DFT results

## Ir(111), with a quarter layer of O in fcc hollows (2×2), surface Ir atom (bonded to 9 Ir, and to Cl of the adsorbate; 1.2 Å below the adsorbate-free surface's top heavy atom) beside intact adsorbed Cl2, coverage 0.98 per nm²
RPBE ΔSCF on r²SCAN+rVV10 geometries results
remark: at best metastable, as a reacted form is lower
BE(Ir 4f7/2) relative to the Fermi edge with single-line experimental calibration: 60.55 eV
Ir 4f7/2 core-level shift with respect to the substrate line: -0.26 eV